{"formula": "MgCd2HgTe4", "sg": "P3m1", "xc": "HSE", "bulk modulus [GPa]": 39}